Computed values

tetragonal Na₂Zn₂AsP (P4̄m2, No. 115); vdW-DF-C09 (remark: doubtful: the gap is so narrow that the bands may be inverted); effective mass of electrons 0.02 mₑ
orthorhombic HfIrSn (Pnma, No. 62); PBEsol; density of states within about 0.4 eV of the Fermi energy 0.471 states/eV per atom; structural energy difference relative to the P6̄2m form 171.3 meV atom⁻¹
trigonal Ti₄W₅ (P3̄m1, No. 164), -1% equibiaxial strain in (101̄0); PET-OMAD-S (machine-learned potential); ΔE vs. the undeformed cell 1.932 meV atom⁻¹; average in-plane stress (tensile positive) -1.979 GPa
tetragonal Mg₅FeNi₂O₈ (P4/mmm, No. 123); OFR2 (remark: not the ground state); density of states within about 0.4 eV of the Fermi energy 0.198 states/eV per atom; spin polarisation near the Fermi level -78.91 %; max. atomic spin moment ms 3.657 μ_B
CsK2MnSe4 (I-42m), spins 120° spiral; PBEsol; max. atomic spin moment ms 1.888 μ_B; relative total energy (ferromagnetic start = 0) -4.027 meV per Mn atom
monoclinic NaO₂I (C2/c, No. 15); AM05; calculated band-gap energy 0.76 eV
NiZnC6N6 (Fm-3m); PBEsol; calculated band-gap energy 3.22 eV
monoclinic C₈H₂Br₄O₄ (C2/m, No. 12); SevenNet-0+D3(BJ) (machine-learned potential); formation enthalpy -0.44 eV/atom